In2ScAlAs4 [R3m] | DFT (PBEsol) | hole effective mass (harmonic mean over directions): 0.278 m_e
SrRa3Se4 [Cmmm, orthorhombic] | DFT (PBEsol) (remark: doubtful) | hole effective mass (harmonic mean over directions): 0.566 m_e
Al2CuLiSe4 [I-42m, tetragonal] | sX-LDA (remark: doubtful) | hole effective mass (harmonic mean over directions): 0.546 m_e
ZnSr2O2Cl2 [C2/m, monoclinic] | DFT (PBEsol) | hole effective mass (harmonic mean over directions): 2.147 m_e | G_H: 19.54 GPa | E_VRH: 51.63 GPa | VRH Poisson's ratio: 0.321 | speed of sound (longitudinal, polycrystalline): 4.244 km s⁻¹
LiKGeCl6 [F-43m, cubic] | r2SCAN meta-GGA (remark: doubtful) | hole effective mass (harmonic mean over directions): 1.352 m_e
Ga2InBP3Sb [Amm2, orthorhombic] | r2SCAN+SOC | hole effective mass (harmonic mean over directions): 0.186 m_e | alloy formation enthalpy from the Amm2 parent compounds In3BP3Sb and Ga3BP3Sb: 0.550 meV/atom
ZrTl2Br6 [C2/m, monoclinic] | DFT (PBEsol) | hole effective mass (harmonic mean over directions): 1.266 m_e
PbLaAuSeTe2 [Cmcm] | DFT (PBEsol) | hole effective mass (harmonic mean over directions): 0.491 m_e | G_H: 17.77 GPa | E_VRH: 47.64 GPa | VRH Poisson's ratio: 0.340 | speed of sound (longitudinal, polycrystalline): 2.933 km s⁻¹
Ga3AlO4F4 [P3m1, trigonal] | PBEsol+D3 | hole effective mass (harmonic mean over directions): 2.250 m_e
WMoLa2N6 [Pm, monoclinic] | r2SCAN meta-GGA | hole effective mass (harmonic mean over directions): 0.864 m_e | frequency of the highest optical mode at Γ in the computed cell: 946.5 1/cm
BiScSb2Se2Te4 [Pm, monoclinic] | mTASK | hole effective mass (harmonic mean over directions): 0.285 m_e
In4GaP5 [Imm2] | DFT (PBEsol) | hole effective mass (harmonic mean over directions): 0.139 m_e | G_H: 35.24 GPa | E_VRH: 90.45 GPa | VRH Poisson's ratio: 0.283 | Vickers hardness (empirical model): 5.322 GPa
Li2MgBrCl3 [Amm2] | DFT (PBEsol) (remark: doubtful) | hole effective mass (harmonic mean over directions): 0.876 m_e
SnMgLi2S4 [P2/m, monoclinic] | r2SCAN meta-GGA (remark: doubtful) | hole effective mass (harmonic mean over directions): 0.813 m_e
ZrSn2SiO6 [R3, rhombohedral] | SCAN+rVV10 | hole effective mass (harmonic mean over directions): 0.481 m_e
VAuBeO4 [I-4, tetragonal] | DFT (PBEsol) (remark: doubtful) | hole effective mass (harmonic mean over directions): 1.954 m_e
YCuTeS [Cm] | HSE06 hybrid DFT | hole effective mass (harmonic mean over directions): 0.334 m_e | alloy formation enthalpy from the P3m1 parent compounds YCuS2 and YCuTe2: 36.33 meV/atom
Al2GaScN4 [Cm, monoclinic] | TASK | hole effective mass (harmonic mean over directions): 2.005 m_e
BeRb2Cs2P2 [R-3m, rhombohedral] | BEEF-vdW | hole effective mass (harmonic mean over directions): 1.655 m_e | G_H: 5.69 GPa | E_VRH: 15.01 GPa | C11: 23.38 GPa | C12: 10.13 GPa | C13: 7.17 GPa
Ga2AgLiSe4 [I-4, tetragonal] | DFT-LDA | hole effective mass (harmonic mean over directions): 0.356 m_e | frequency of the highest optical mode at Γ in the computed cell: 360.4 1/cm
LiAgIn2Se3Te [P1] | N12 | hole effective mass (harmonic mean over directions): 0.310 m_e
InGe2NbO8 [I-4m2, tetragonal] | mBJ (remark: doubtful) | hole effective mass (harmonic mean over directions): 1.317 m_e
Ba3STe2 [I4/mmm, tetragonal] | DFT (PBEsol) | hole effective mass (harmonic mean over directions): 0.369 m_e | G_H: 19.71 GPa | E_VRH: 49.76 GPa | C11: 58.85 GPa | C12: 33.30 GPa
IrCdRbIBr3Cl2 [P1, triclinic] | DFT (PBEsol) | hole effective mass (harmonic mean over directions): 1.974 m_e | G_H: 5.41 GPa | E_VRH: 14.45 GPa | frequency of the highest optical mode at Γ in the computed cell: 317.7 1/cm | alloy formation enthalpy from the C2 parent compounds RbCdIrBr4Cl2 and RbCdIrI4Cl2: -3.637 meV/atom | VRH Poisson's ratio: 0.335